Calculated properties

## H2S on the (0001) surface of low quartz, α-SiO2, with 9.7 F per nm², molecular adsorption, coverage 0.70 nm⁻²
RPA@PBEsol//r2SCAN+rVV10 results
remark: not checked against measurements
adsorption energy (negative if bound): -0.13 eV

## amorphous InGaZnO4 of low density (5.53 g/cm³), O atom (bonded to 1 Ga and 3 Zn; 3.10 Å from the defect) at an O vacancy (charge +2; the missing O was bonded to 1 In, 1 Ga and 1 Zn; nearest metals Zn at 2.4 Å, In at 2.5 Å, Ga at 2.7 Å, Zn at 3.0 Å and In at 3.2 Å)
DFT (r2SCAN) results
remark: such values missed their lab check; a learned potential made the glass
quadrupole coupling C_Q of ¹⁷O: -2.41 MHz
field-gradient asymmetry η: 0.11